* adsorbate-free W(110), surface W atom (bonded to 10 W, and to Mo of the adsorbate; level with the adsorbate-free surface's top heavy atom) beside reacted MoF6 (split into F4Mo (on W) and 2 × F (on W)), adsorption density 0.88 nm⁻²: r2SCAN on r2SCAN+rVV10 geometries (remark: other products may be lower) Bader charge of W (ground state) 0.05 e, Bader charge of W (with the core hole, counting its charge) -0.57 e
* nickel monoaluminide [Pm3̄m], vacancy-assisted W migration, substitutional on the Al site, paired with V_Al: r2SCAN meta-GGA Bader charge of W (at the transition state) 0.74 e, magnetic moment of W (at the transition state) 0.0 μB, relaxation volume (at the transition state) -0.6 Å³, shortest W-Ni distance (at the transition state) 2.37 Å
* 2H-tungsten(IV) sulfide [P6₃/mmc], Vac_S defect, 2H polytype, at the measured lattice, charge 0, atom: W with 5 S at 2.37 to 2.40 Å, 2.4 Å from the defect: r2SCAN meta-GGA (remark: the vacancy's electrons may be shared out unevenly) Bader charge of W (ground state) 1.15 e, change in the Bader charge of W (from the perfect crystal) -0.21 e
* monoclinic HfO₂(010) film with W(110) top and bottom electrodes and 5.6 × 10¹⁴ cm⁻² of extra oxygen, W atom (bonded to 1 N at 1.97 Å, 1 O at 2.09 Å and 8 W at 2.75 to 3.29 Å; bonded to the added N; in the electrode's outer plane) at interstitial N (1.7 Å into the monoclinic HfO2(010) from the electrode's outer plane) in a stack: r2SCAN meta-GGA (remark: one small model of the interface; atoms move off their sites) Bader charge of W (ground state) 0.72 e
* amorphous SiO₂ with 4.1 OH groups/nm², W atom (in F3W; bonded to 3 F, and to 3 O of the surface) of the adsorbed product of the step O-H* + (O)2WF4* → (O)3WF3* + HF (earlier: WF6 binds at O-H and loses F as HF, then the grafted group loses F as HF to another O-H), adsorption density 0.69 nm⁻²: r2SCAN on r2SCAN+rVV10 geometries (remark: one small patch, and a learned potential made the glass; the surface is metastable, as it has a lower form; the product may have lower forms) Bader charge of W (ground state) 3.28 e
* AlN(10-10), with one NH2 on each top Al and one H on each top N, W atom (in F5W; bonded to 5 F, and to N of the surface) of the adsorbed product of the step N-H* + WF6 → N-WF5* + HF, coverage 1.08 per nm²: r2SCAN on r2SCAN+rVV10 geometries (remark: the product may have lower forms) Bader charge of W (ground state) 3.10 e
* bare tetragonal W2N(001), of the β-Mo2N type, surface W atom (bonded to 3 N; 2.2 Å below the surface's top heavy atom; one of 16 alike): r2SCAN on r2SCAN+rVV10 geometries (remark: the surface is metastable, as it has a lower form) Bader charge of W (ground state) 0.77 e, Bader charge of W (with the core hole, counting its charge) 0.26 e, range of the initial-state W 4f7/2 shifts over the like atoms (highest less lowest) 0.14 eV
* hafnium zirconate [Pc], Vac_Zr–W_Hf, polar orthorhombic phase, Hf and Zr in alternate (001) planes, charge -2, atom: W with 7 O at 1.78 to 2.58 Å, part of the defect: r2SCAN meta-GGA Bader charge of W (ground state) 2.99 e
* one tungsten atom on an unsupported hexagonal BN monolayer with a 21.8° tilt boundary of five- and seven-membered rings, with B-B bonds, adsorption from the upper side, relaxed: r2SCAN+rVV10 Bader charge of W 0.25 e, Hirshfeld moment of W 5.12 μB, net spin moment 6 μB, shortest W-B distance 2.46 Å
* W(110)/a-Al₂O₃/W(110) MIM structure with 6.2 added oxygen atoms per nm², W atom (bonded to 14 W at 2.71 to 3.20 Å; 4.4 Å into the electrode from the electrode's outer plane) in a stack: r2SCAN meta-GGA (remark: one small model of the interface; the stack has a lower, rebuilt form) Bader charge of W (ground state) 0.02 e
* tungsten interstitial in amorphous Ru₈₀P₂₀, initially placed in the largest voids and relaxed, averaged over sites: r2SCAN meta-GGA (remark: a learned potential made the glass) Bader charge of W (at the easiest hop's saddle) 1.00 e, Bader volume of W (at the easiest hop's saddle) 13.5 Å³, magnetic moment of W (at the easiest hop's saddle) 0.0 μB, distance from W to its nearest atom (at the easiest hop's saddle) 2.43 Å
* single W atom on freestanding 1H-MoTe₂ monolayer with an Te divacancy formed by removing the top and bottom Te atoms of one column, adsorbed state, relaxed: r2SCAN+rVV10 Bader charge of W 0.12 e, Hirshfeld moment of W 0.03 μB, net spin moment 0 μB, shortest W-Mo distance 2.39 Å, shortest W-Te distance 3.10 Å
* tungsten interstitial in amorphous Ta₄N, initially placed in the largest voids and relaxed, averaged over sites: r2SCAN meta-GGA (remark: a learned potential made the glass) Bader charge of W (at the easiest hop's saddle) -0.38 e, Bader volume of W (at the easiest hop's saddle) 19.6 Å³, magnetic moment of W (at the easiest hop's saddle) 0.0 μB, distance from W to its nearest atom (at the easiest hop's saddle) 2.24 Å
* isolated W atom on free-standing monolayer 1H-MoS₂ containing a tilt grain boundary of misorientation angle 21.8° made of 5- and 7-membered rings with Mo-Mo homoelemental bonds, adsorbed state, relaxed: r2SCAN+rVV10 Bader charge of W 0.72 e, Hirshfeld moment of W 0.69 μB, net spin moment 2 μB, shortest W-S distance 2.34 Å, shortest W-Mo distance 2.46 Å
* 2H-tungsten(IV) selenide, Vac_Se–N_Se, 2H polytype, experimental lattice constants, charge state -1: r2SCAN meta-GGA (remark: the ground state's spin is unsure) Bader charge of W (one atom 1.6 Å from the defect's centre) 1.17 e, Bader charge of Se (mean over 2 atoms 2.7 Å from the defect's centre) -0.59 e, Bader charge of W (one atom 2.7 Å from the defect's centre) 0.92 e, Bader charge of W (one atom 2.8 Å from the defect's centre) 1.31 e, Bader charge of Se (one atom 3.5 Å from the defect's centre) -0.57 e, Bader charge of W (one atom 3.5 Å from the defect's centre) 0.92 e
* an extra W atom in amorphous W50Si20N30, relaxed from the largest voids, mean over sites: r2SCAN meta-GGA (remark: a learned potential made the glass) Bader charge of W (at rest) 0.88 e, Bader volume of W (at rest) 13.9 Å³, magnetic moment of W (at rest) 0.0 μB, distance from W to its nearest atom (at rest) 2.03 Å
* an extra W atom in amorphous Ta75Si25, relaxed from the largest voids, mean over sites: r2SCAN meta-GGA (remark: a learned potential made the glass) Bader charge of W (at the easiest hop's saddle) -0.57 e, Bader volume of W (at the easiest hop's saddle) 18.9 Å³, magnetic moment of W (at the easiest hop's saddle) 0.0 μB, distance from W to its nearest atom (at the easiest hop's saddle) 2.48 Å
* lone W atom on free-standing graphene with a single C vacancy, strained by +2% biaxially, adsorbed state, relaxed: r2SCAN+rVV10 Bader charge of W 1.32 e, Hirshfeld moment of W 1.49 μB, net spin moment 2 μB, shortest W-C distance 1.93 Å
* bare Ru(0001), W atom (in Cl4W; bonded to 4 Cl, and to 3 Ru of the surface) of the adsorbed product of the step WCl5 → WCl4* + Cl*, coverage 0.99 per nm²: r2SCAN on r2SCAN+rVV10 geometries (remark: the product may have lower forms) Bader charge of W (ground state) 1.55 e, Bader charge of W (with the core hole, counting its charge) 1.12 e, local spin moment of W (ground state) 0.00 μB, local spin moment of W (with the core hole) -0.49 μB, adsorbate's gain of Bader electrons with the core hole (which overstates the charge transfer) 1.25
* moly disilicide [I4/mmm], W substituting for Mo at the (110) stacking fault, 1/4[11̄1] translation across the fault plane: r2SCAN meta-GGA Bader charge of W (on the site nearest the fault plane) 0.05 e, distance from W to its nearest atom (on the site nearest the fault plane) 2.58 Å, Bader charge of W (far from the fault) 0.07 e, distance from W to its nearest atom (far from the fault) 2.607 Å, relaxation volume (far from the fault) 0.1 Å³
* tungsten interstitial in amorphous TiSi, initially placed in the largest voids and relaxed, averaged over sites: r2SCAN meta-GGA (remark: a learned potential made the glass) Bader charge of W (at the easiest hop's saddle) -0.47 e, Bader volume of W (at the easiest hop's saddle) 19.5 Å³, magnetic moment of W (at the easiest hop's saddle) 0.0 μB, distance from W to its nearest atom (at the easiest hop's saddle) 2.45 Å
* tantalum(III) nitride [P6̄m2], vacancy-assisted W migration, substitutional on the Ta site, paired with V_Ta: r2SCAN meta-GGA Bader charge of W (at the transition state) 1.39 e, magnetic moment of W (at the transition state) 0.01 μB, relaxation volume (at the transition state) -2.5 Å³, shortest W-N distance (at the transition state) 2.12 Å
* W(110)/a-SiO₂/W(110) MIM structure with 1.8 added oxygen atoms per nm², W atom (bonded to 1 O at 2.31 Å and 8 W at 2.65 to 3.18 Å; in the electrode's outer plane) in a stack: r2SCAN meta-GGA (remark: one small model of the interface; the stack has a lower, rebuilt form) Bader charge of W (ground state) 0.19 e
* IrAl [Pm3̄m], W_Ir at the (110) APB, shift vector 1/2[11̄1], laterally offset from the ideal fault structure: r2SCAN meta-GGA (remark: this method probably overstates the magnetism) Bader charge of W (on the site nearest the fault plane) -0.83 e, distance from W to its nearest atom (on the site nearest the fault plane) 2.61 Å, Bader charge of W (far from the fault) -2.15 e, distance from W to its nearest atom (far from the fault) 2.573 Å, relaxation volume (far from the fault) 2.3 Å³
* single W atom on freestanding GaSe monolayer with one Se vacancy in the top Se layer, adsorption from the upper side, relaxed: r2SCAN+rVV10 Bader charge of W 0.43 e, Hirshfeld moment of W 1.81 μB, net spin moment 2 μB, shortest W-Ga distance 2.48 Å, shortest W-Se distance 2.73 Å
* clean NiSi(010) (Pnma setting, b the shortest axis), W atom (in Cl3OW; bonded to O and 3 Cl, and to Si of the surface) of reacted WOCl4 (split into Cl3OW (on Ni and Si) and Cl (on Si)), adsorption density 0.89 nm⁻²: r2SCAN on r2SCAN+rVV10 geometries (remark: the thin slab distorts; the surface is metastable, as it has a lower form; other products may be lower) Bader charge of W (ground state) 1.57 e, Bader charge of W (with the core hole, counting its charge) 1.12 e, adsorbate's gain of Bader electrons with the core hole (which overstates the charge transfer) 1.25
* copper [Fm3̄m], (111) cleavage through a layer of substitutional W on Cu sites, 1 W per 4 primitive in-plane unit cells (planar density 4.52 × 10¹⁴ cm⁻²), electrically neutral cell, cleaved between layers initially 2.06 Å apart, W on the relaxed fracture surface: r2SCAN meta-GGA Bader charge of W 0.42 e, shortest W-Cu distance 2.528 Å, height of W above the outermost host atom 0.07 Å, magnetic moment of W 1.35 μB
* hafnium(III) nitride [Fm3̄m], Wᵢ defect: r2SCAN meta-GGA Bader charge of W 0.26 e, magnetic moment of W 0.0 μB, relaxation volume 27.6 Å³, shortest W-N distance 2.03 Å, shortest W-Hf distance 2.28 Å